formula & case & experiment & method & calculated band gap [eV] \\
\hline
chlorargyrite (AgCl) & -0.8% uniaxial strain parallel to [001] & unstrained AgCl (Fm-3m): band gap = 3.2 eV (298 K) & GFN1-xTB (tight binding) & 1.84 \\